According to PBE+D3(BJ), AlInGa2S6 (R3) has a hole mass (harmonic mean over directions) of 0.621 m_e. According to r2SCAN, CsKO (F-43m) has a hole mass (harmonic mean over directions) of 2.220 m_e. According to PBE, Sn3PtS8 (R-3m) has a hole mass (harmonic mean over directions) of 1.579 m_e, a shear modulus (Hill average) of 26.40 GPa, a Young's modulus (Hill average) of 64.92 GPa, an elastic constant C11 of 73.16 GPa and an elastic constant C12 of 20.66 GPa. According to PBEsol, ZrSiC2 (P63mc) has a hole mass (harmonic mean over directions) of 0.707 m_e. According to LDA, HgZn2S3 (P3m1) (-1% isotropic strain within the (0001) plane) has a hole mass (harmonic mean over directions) of 0.285 m_e. According to AM05, Al4As3P (P3m1) has a hole mass (harmonic mean over directions) of 0.306 m_e. At the PBE+D3(BJ) level, BiPN2Cl4 (Cm) (remark: doubtful) shows a hole mass (harmonic mean over directions) of 3.721 m_e. At the LDA level, CsHgAs3O6 (R3) shows a hole mass (harmonic mean over directions) of 0.938 m_e. According to r²SCAN+D4, antifluorite Mg2C (ε = -3.6% along [001], all other strain components zero) has a hole mass (harmonic mean over directions) of 0.432 m_e, an energy relative to the unstrained cell of 17.26 meV/atom and a uniaxial stress, positive in tension of -11.94 GPa. According to optB88-vdW, Ba3Zr2O7 (I4/mmm) has a hole mass (harmonic mean over directions) of 1.370 m_e. At the r2SCAN level, B1 AgBr (under biaxial strain of +1% in the (111) plane, other dimensions fixed) (remark: doubtful) shows a hole mass (harmonic mean over directions) of 0.591 m_e. Experiment gives unstrained AgBr (Fm-3m) a hole mass of 1.71 m_e (single crystal, polaron mass; one of two values from band anisotropy, cyclotron resonance). At the PBE+D3(BJ) level, W3MoS7Se (P3m1) (-1% uniaxial deformation along [1-100]) shows a hole mass (harmonic mean over directions) of 0.875 m_e, an energy relative to the unstrained cell of 1.357 meV/atom and a uniaxial stress, positive in tension of -2.361 GPa. At the WC level, ScNbO4 (P-4m2) shows a hole mass (harmonic mean over directions) of 1.253 m_e. According to LDA, GaAl2N3 (C222) (under biaxial strain of +3% in the (100) plane, other dimensions fixed) has a hole mass (harmonic mean over directions) of 0.560 m_e. According to r²SCAN+D3(BJ), demicheleite-(Cl) (BiSCl) (Pnma) (-0.5% biaxial strain in the (001) plane) has a hole mass (harmonic mean over directions) of 0.791 m_e, an energy relative to the unstrained cell of 0.173 meV/atom and a mean in-plane stress, positive in tension of -0.191 GPa. According to RPBE, a sheet of ZrNBr (+2% biaxial strain in its plane) has a hole mass (harmonic mean over directions) of 1.879 m_e, an energy relative to the unstrained cell of 8.259 meV/atom and a mean in-plane stress, positive in tension of 3.352 N/m. According to PBE, an isolated sheet of SnMgO2 (under an in-plane biaxial strain of +1%) (remark: doubtful) has a hole mass (harmonic mean over directions) of 1.462 m_e. At the GLLB-SC level, Ca2ZnN2 (I4/mmm) shows a hole mass (harmonic mean over directions) of 1.233 m_e. According to r²SCAN+rVV10, W4Se3Te5 (P3m1) (+1.6% biaxial strain in the (0001) plane) has a hole mass (harmonic mean over directions) of 1.164 m_e. At the MS2 level, AlPO4 (I-4) shows a hole mass (harmonic mean over directions) of 4.062 m_e. At the PBEsol level, YSc3B4O12 (R32) shows a hole mass (harmonic mean over directions) of 2.362 m_e. According to MS2, AlYO3 (P3m1) has a hole mass (harmonic mean over directions) of 1.326 m_e. At the LDA level, PbGeSSe (Pmc2_1) (-1% isotropic strain within the (010) plane) shows a hole mass (harmonic mean over directions) of 0.382 m_e. According to PBEsol, Sr2ZrSnO6 (I4/m) (remark: doubtful) has a hole mass (harmonic mean over directions) of 2.369 m_e.